Crystal; Case; Theory; Remark; Mean O 1s ΔBE (initial state, same atoms, defective minus defect-free) [eV]
amorphous InGaZnO4 (cooled at 3 K/ps); "11 non-hydroxyl O atoms (those within 4 Å of the defect) at interstitial H (charge -1; as a hydroxyl; nearest metals In at 2.5 Å, In at 2.5 Å, In at 2.7 Å, Zn at 2.8 Å and Zn at 2.8 Å)"; r2SCAN meta-GGA; "not checked against measurements; a learned potential made the glass; it may ionize in a larger cell; metals trap two of the electrons, and in HSE06 such forms are almost never as stable as charge +1; includes a lasting rearrangement of the glass; without the cell's charged background, about 0.2 eV higher per unit of positive charge"; 0.03